The reaction O(surface) + F2(g) → 2 F(surface) + 1/2 O2(g) on rearranged form of fluorinated α-Al2O3(1-102), with terminal F and bridging F, after replacing 3.3 O per nm² by 2 F each (1.22 nm² cell) was studied in rev-vdW-DF2//r2SCAN+rVV10 (remark: not checked against measurements; a rebuilt layer, which a real surface needn't reach), where its mean reaction energy (from zero up to this coverage) equals -4.53 eV. The reaction HCl(g) → HCl(surface, split or whole) on fully dehydroxylated, siloxane-bridged α-quartz SiO2(0001) following uptake of 2.8 HCl/nm² on the clean surface (1.44 nm² cell) was studied in HSE06//r2SCAN+rVV10 (remark: not checked against measurements; a rebuilt layer, which a real surface needn't reach), where its mean reaction energy (from zero up to this coverage) equals -0.61 eV and its mean reaction energy (from 1.4 per nm² up to this coverage) equals -0.51 eV. The reaction H2O(g) → O(surface) + H2(g) on diamond(111), with one H on each top C atom, after adsorbing 1.1 O per nm² (0.88 nm² cell) was studied in rev-vdW-DF2//r2SCAN+rVV10 (remark: r2SCAN+rVV10 missed its lab check on metals), where its mean reaction energy (from zero up to this coverage) equals 0.80 eV. Within RPBE//r2SCAN+rVV10, the reaction HF(g) → F(surface) + 1/2 H2(g) on initially bare Si(111), with adatoms and rest atoms (2×2), after adsorbing 11.7 F per nm² (1.53 nm² cell) (remark: r2SCAN+rVV10 missed its lab check on metals; a rebuilt layer, which a real surface needn't reach) is found to have a mean reaction energy (from zero up to this coverage) of -1.50 eV. The reaction HBr(g) → HBr(surface, split or whole) on initially clean SrO-terminated tetragonal SrTiO3(001) slab with 5.0 HBr per square nanometre adsorbed (1.21 nm² cell) was studied in rev-vdW-DF2//r2SCAN+rVV10 (remark: not checked against measurements; a rebuilt layer, which a real surface needn't reach), where its mean reaction energy (from zero up to this coverage) equals -2.06 eV and its mean reaction energy (from 2.5 per nm² up to this coverage) equals -1.78 eV. Within rev-vdW-DF2//r2SCAN+rVV10, the reaction 1/2 H2(g) → H(surface) on initially clean GaN(10-10) after adsorption of 4.1 H atoms per nm² (0.99 nm² cell) (remark: not checked against measurements) is found to have a mean reaction energy (from zero up to this coverage) of -0.92 eV and a mean reaction energy (from 2.0 per nm² up to this coverage) of -0.98 eV. The reaction H(g) → H(surface) on rearranged form of bare β-Si3N4(0001), after adsorbing 18.7 H per nm² (1.50 nm² cell) was studied in RPBE//r2SCAN+rVV10 (remark: not checked against measurements; a rebuilt layer, which a real surface needn't reach; its edge-sharing tetrahedra may be unusually reactive), where its mean reaction energy (from zero up to this coverage) equals -2.86 eV.